Calculated properties

Compound & System & Theory & Remark & Result \\
\hline
a-TiO2:OH (4.1 per nm²) with O-Mo(CO)3(cht·H)* from the O-H* + Mo(cht)(CO)3 step & reaction Mo(CO)3(cht·H)* + H2 → MoH(CO)3(cht·H)* + H* (with that H on an atom that held the fragment), cell footprint 1.46 nm², gas pressure set to 10 Pa & transition-state theory on rev-vdW-DF2//r2SCAN+rVV10 & not checked against measurements; a higher saddle may lie on the way; one patch of a glass that a learned potential made; the product can fall back, so it assumes a further step that takes 1 s; with estimated vibrations & log10 of the net rate per site in s⁻¹ at 150 °C, ignoring competing reactions -8.7; log10 of the net rate per site in s⁻¹ at 250 °C, ignoring competing reactions -8.2; log10 of the net rate per site in s⁻¹ at 350 °C, ignoring competing reactions -7.8; log10 of the net rate per site in s⁻¹ at 450 °C, ignoring competing reactions -7.6 \\
wurtzite CoO(0001) with 5.7 bridging OH per nm² (a model of cobalt's native oxide) & reaction MoO2Cl2 → MoO2Cl* + Cl* at a full inhibitor layer of butanethiol (bound by BuSH + OH* → C4H9S* + H2O; 5.7 per nm²), less one molecule per cell,, 1.40 nm² cell, gas at 10 Pa & transition-state theory on rev-vdW-DF2//r2SCAN+rVV10 & not checked against measurements; from a constrained structure, not a true saddle; the top may be a constrained point on the way into the layer; this method nearly closes the oxide's gap; with estimated vibrations & base-10 logarithm of the unimolecular rate constant from the adsorbed state in s⁻¹ at 400 °C 8.9 \\
amorphous HfO2 with 6.7 OH per nm² & reaction C5H7O2* + H2O → Hacac + OH* at a full inhibitor layer of acetylacetone (enol) (bound by Hacac + OH* → C5H7O2* + H2O; 3.3 per nm²), 1.19 nm² cell & optB88-vdW//r2SCAN+rVV10 & r2SCAN+rVV10 missed its lab check on layers' densities and losses; a lower path may exist; one patch of a glass that a learned potential made; the saddle may be that of another motion & activation barrier from the adsorbed state 1.97 eV; TS energy relative to separated reactants 1.08 eV \\
pristine TiN(100) & reaction [C4H9S]* + ZnEt2 → Et* + [C4H9S]ZnEt (ZnEt2 = diethylzinc) at a full inhibitor layer of butanethiol (bound by BuSH → C4H9S* + ½ H2; 5.6 per nm²), less one molecule per cell,, slab cell with a surface area of 1.78 nm² & r2SCAN+rVV10 & the reference layer relaxed to a lower form & Zn–S distance of the forming or breaking bond in the activated complex 2.40 Å; C–Ti distance of the forming or breaking bond in the activated complex 2.38 Å; Zn–C distance of the forming or breaking bond in the activated complex 2.14 Å \\
clean W(110) surface & reaction Mo(PhEt)2 → C16H19Mo* + H* (by C-H scission; Mo(PhEt)2 = bis(ethylbenzene)molybdenum) at a full inhibitor layer of aniline (bound by aniline → C6H6N* + ½ H2; 2.7 per nm²), less one molecule per cell,, slab cell with a surface area of 1.48 nm² & r2SCAN+rVV10 & not checked against measurements; crowded by its periodic images & activation barrier from the adsorbed state 0.25 eV \\
methylated amorphous SiO$_2$ with 2.8 Si-CH$_3$/nm² and 1.4 OH/nm² (model of SiOCH) & reaction O-H* + Cu(dmap)2 → O-Cu(dmap)* + Hdmap (Cu(dmap)2 = bis(1-dimethylamino-2-propoxo)copper), 1.45 nm² supercell, gas pressure 10 Pa & transition-state theory on optB88-vdW//r2SCAN+rVV10 & r2SCAN+rVV10 missed its lab check on sticking probabilities; one patch of a glass that a learned potential made; the slab may have a lower form & log10 of the net rate per site in s⁻¹ at 150 °C, ignoring competing reactions 2.1; log10 of the net rate per site in s⁻¹ at 250 °C, ignoring competing reactions 4.1; log10 of the net rate per site in s⁻¹ at 350 °C, ignoring competing reactions 4.1; log10 of the net rate per site in s⁻¹ at 450 °C, ignoring competing reactions 4.0 \\
clean Ru(0001) surface & reaction [C4H7O]* + HfCp2Me2 → Me* + [C4H7O]Hf(C5H5)2Me* (HfCp2Me2 = bis(cyclopentadienyl)dimethylhafnium) at a full inhibitor layer of butanal (bound by butanal → C4H7O* + ½ H2; 3.8 per nm²), 1.57 nm² supercell, gas pressure 10 Pa & transition-state theory on rev-vdW-DF2//r2SCAN+rVV10 & not checked against measurements; with estimated vibrations & Arrhenius E$_a$ of the reaction from the adsorbed state at 250 °C 0.77 eV; base-10 logarithm of the unimolecular rate constant from the adsorbed state in s⁻¹ at 250 °C 3.1; log10 of the rate constant of the reverse reaction in s⁻¹ at 250 °C 1.5; log10 of forward reaction events per site per second at 250 °C, disregarding the reverse reaction -5.7 \\
clean Co(0001) surface & tetrakis(ethylmethylamido)hafnium adsorbed, slab cell with a surface area of 1.47 nm² & transition-state theory on rev-vdW-DF2//r2SCAN+rVV10 & this method missed its lab check on desorption & Arrhenius E$_{des}$ for intact molecular desorption at 250 °C 2.00 eV; log10 k$_{des}$ (k$_{des}$ in s⁻¹) for desorption of the intact molecule at 150 °C -0.3; log10 k$_{des}$ (k$_{des}$ in s⁻¹) for desorption of the intact molecule at 250 °C 4.3; log10 k$_{des}$ (k$_{des}$ in s⁻¹) for desorption of the intact molecule at 350 °C 7.4; log10 k$_{des}$ (k$_{des}$ in s⁻¹) for desorption of the intact molecule at 450 °C 9.6 \\
amorphous Ta2O5 with 4.7 OH per nm² & reaction Ru(PhEt)(Et-chd) → RuC8H12* + C8H10* (and then C8H10 leaves to the gas; Ru(PhEt)(Et-chd) = (1-ethyl-1,4-cyclohexadiene)(ethylbenzene)ruthenium), 1.27 nm² cell & optB88-vdW//r2SCAN+rVV10 & not checked against measurements; one patch of a glass that a learned potential made; the slab has a lower form & reaction energy with the products still adsorbed and the surface annealed, referenced to the separated reactants -0.69 eV; overall energy change from isolated reactants to isolated products (with annealing of the surface) 0.16 eV; product desorption energy 0.85 eV \\
4H-SiC(0001) with 1 ML of H (one atop each surface Si) & reaction Ru(PhEt)(Et-chd) → Ru(PhEt)* + Et-chd (Ru(PhEt)(Et-chd) = (1-ethyl-1,4-cyclohexadiene)(ethylbenzene)ruthenium), slab cell with a surface area of 0.98 nm² & HSE06-D3(BJ)//r2SCAN+rVV10 & not checked against measurements; on the hexagonally stacked one of this polytype's two terraces & ΔE$_{rxn}$ (separated reactants → adsorbed products) -0.27 eV; energy of the separated products relative to the separated reactants 0.30 eV; product desorption energy 0.57 eV \\
clean Mo(110) surface & reaction HfCp2Me2 → HfC6H8* + C5H5* + CH3* (in which further bonds part too; HfCp2Me2 = bis(cyclopentadienyl)dimethylhafnium), 1.12 nm² supercell, gas pressure 10 Pa & transition-state theory on optB88-vdW//r2SCAN+rVV10 & r2SCAN+rVV10 missed its lab check on sticking probabilities; a higher saddle may lie on the way; other bonds change too; the saddle covers only part of the step; with estimated vibrations & log10 of the rate constant of the reverse reaction in s⁻¹ at 250 °C -1.4; lg of the reactive collision probability at the surface at 250 °C 0.0 \\
Si$_{0.5}$Ge$_{0.5}$(100) surface with each dimer's Si bearing OH and its Ge bearing H, on alternate sides of the dimer row & reaction O-[C3H9Si]* + MoCl5 → O-MoCl4* + [C3H9Si]Cl at a full inhibitor layer of (dimethylamino)trimethylsilane (bound by SiMe3(NMe2) + H* → SiC3H9* + C2H7N; 3.3 per nm²), 1.22 nm² supercell, gas pressure 10 Pa & transition-state theory on HSE06-D3(BJ)//r2SCAN+rVV10 & not checked against measurements; a higher saddle may lie on the way; an electron may have moved between the precursor and the surface; from a constrained structure, not a true saddle; one random arrangement of the alloy; with estimated vibrations & lg of the reactive collision probability at the surface at 400 °C -27.3 \\
clean Cu(100) surface & reaction C4H9S* → C4H8 + SH* at a full inhibitor layer of butanethiol (bound by BuSH → C4H9S* + ½ H2; 5.9 per nm²), slab cell with a surface area of 1.01 nm² & transition-state theory on optB88-vdW//r2SCAN+rVV10 & r2SCAN+rVV10 missed its lab check on layers' densities and losses; the loss may only thin the layer; with estimated vibrations & log10 of the net rate per site in s⁻¹ at 150 °C, ignoring competing reactions -4.2; log10 of the net rate per site in s⁻¹ at 250 °C, ignoring competing reactions -0.8; log10 of the net rate per site in s⁻¹ at 350 °C, ignoring competing reactions 1.5; log10 of the net rate per site in s⁻¹ at 450 °C, ignoring competing reactions 3.1 \\
bare TaN(100) (cubic, distorted) & reaction pyridine → C5H4N* + H* (by C-H scission, on the surface's metal atoms), 1.54 nm² supercell, gas pressure 10 Pa & transition-state theory on optB88-vdW//r2SCAN+rVV10 & r2SCAN+rVV10 missed its lab check on sticking probabilities; a structure isn't fully relaxed; its electronic state is in doubt; the ideal slab's distortion is peculiar to this cell & Arrhenius E$_a$ of the reaction from the adsorbed state at 250 °C 1.14 eV; base-10 logarithm of the unimolecular rate constant from the adsorbed state in s⁻¹ at 250 °C 3.2; log10 of the rate constant of the reverse reaction in s⁻¹ at 250 °C 0.2; lg of the reactive collision probability at the surface at 250 °C 0.0 \\
clean Ta(110) surface & HfCl4 adsorbed on a full inhibitor layer of aniline (bound by aniline → C6H6N* + ½ H2; 2.4 per nm²), less one molecule per cell,, slab cell with a surface area of 1.23 nm² & r2SCAN+rVV10 & not checked against measurements & adsorption energy for molecular (undissociated) adsorption, negative if favourable -3.50 eV \\
hydroxyl-covered wurtzite ZnO(0001) (bridging OH coverage 5.6 nm⁻²) & MoO2Cl2 adsorbed on a full inhibitor layer of aniline (bound by aniline + OH* → C6H6N* + H2O; 4.9 per nm²), less one molecule per cell,, slab cell with a surface area of 1.44 nm² & rev-vdW-DF2//r2SCAN+rVV10 & not checked against measurements; includes a rearrangement of the surface; the polar slab has an unscreened field & adsorption energy for molecular (undissociated) adsorption, negative if favourable -0.30 eV \\
NH$_2$/NH-terminated amorphous Si$_3$N$_4$ (4.3 NH$_2$/nm², 4.3 NH/nm²) & reaction Ru(cymene)(chd) → Ru(cymene)* + chd (Ru(cymene)(chd) = (1,3-cyclohexadiene)(p-cymene)ruthenium), 1.16 nm² supercell, gas pressure 10 Pa & transition-state theory on r2SCAN+rVV10 & this method missed its lab check on sticking probabilities; a lower path may exist; its edge-sharing tetrahedra may be unusually reactive; one patch of a glass that a learned potential made; the slab has a lower form & log10 of the net rate per site in s⁻¹ at 150 °C, ignoring competing reactions -26.4; log10 of the net rate per site in s⁻¹ at 250 °C, ignoring competing reactions -21.7; log10 of the net rate per site in s⁻¹ at 350 °C, ignoring competing reactions -18.6; log10 of the net rate per site in s⁻¹ at 450 °C, ignoring competing reactions -16.2 \\
amorphous MoO3 with 4.1 OH per nm² (a model of molybdenum's native oxide) & reaction O-H* + Ru(cymene)(chd) → O-Ru(chd)(cymene·H)* (Ru(cymene)(chd) = (1,3-cyclohexadiene)(p-cymene)ruthenium), 1.46 nm² cell & r2SCAN+rVV10 & this method missed its lab check on barriers; a lower path may exist; a spin crossing wasn't calculated; a structure isn't fully relaxed; its electronic state is in doubt; one patch of a glass that a learned potential made & activation barrier from the adsorbed state 1.80 eV; TS energy relative to separated reactants -0.16 eV \\
OH-terminated amorphous Al$_2$O$_3$ (7.2 OH nm⁻²) & reaction C11H19O2* + H2 → Hthd + H* at a full inhibitor layer of 2,2,6,6-tetramethyl-3,5-heptanedione (enol) (bound by Hthd + OH* → C11H19O2* + H2O; 1.8 per nm²), slab cell with a surface area of 1.11 nm² & HSE06-D3(BJ)//r2SCAN+rVV10 & r2SCAN+rVV10 missed its lab check on layers' densities and losses; one patch of a glass that a learned potential made; the slab has a lower form & ΔE$_{rxn}$ (separated reactants → adsorbed products) 1.77 eV; energy of the separated products relative to the separated reactants 2.44 eV; product desorption energy 0.67 eV \\
pristine NiAl(110) & reaction Ru(tmm)(CO)3 → Ru(CO)3* + tmm* (Ru(tmm)(CO)3 = tricarbonyl(trimethylenemethane)ruthenium), slab cell with a surface area of 0.92 nm² & rev-vdW-DF2//r2SCAN+rVV10 & r2SCAN+rVV10 missed its lab check on barriers; a higher saddle may lie on the way; the saddle covers only part of the step; the saddle may be that of another motion & TS energy relative to separated reactants -0.67 eV \\
hydroxylated ZrO$_2$($\bar{1}$11) in the monoclinic phase, with 4.5 bridging OH/nm² & reaction O-H* + MoCl5 → O-MoCl4* + HCl at a full inhibitor layer of butanal (bound by butanal + H* → C4H9O*; 3.0 per nm²), less one molecule per cell,, 1.33 nm² supercell, gas pressure 10 Pa & transition-state theory on r2SCAN+rVV10 & not checked against measurements; with estimated vibrations & base-10 logarithm of the Arrhenius A factor for reaction from the adsorbed precursor state in s⁻¹ at 400 °C 13.6; base-10 logarithm of the unimolecular rate constant from the adsorbed state in s⁻¹ at 400 °C 8.8 \\
NH$_2$/H-terminated Si(100)-(2×1) (one of each per dimer, all NH$_2$ on the same side of the dimer row) & reaction Si-H* + HfCp(NMe2)3 → Si-Hf(C5H5)(NMe2)2* + HNMe2 (HfCp(NMe2)3 = (cyclopentadienyl)tris(dimethylamido)hafnium), 1.18 nm² supercell, gas pressure 10 Pa & transition-state theory on optB88-vdW//r2SCAN+rVV10 & r2SCAN+rVV10 missed its lab check on sticking probabilities; a lower path may exist; with estimated vibrations & log10 of the net rate per site in s⁻¹ at 150 °C, ignoring competing reactions -4.8; log10 of the net rate per site in s⁻¹ at 250 °C, ignoring competing reactions -4.9; log10 of the net rate per site in s⁻¹ at 350 °C, ignoring competing reactions -4.9; log10 of the net rate per site in s⁻¹ at 450 °C, ignoring competing reactions -4.9 \\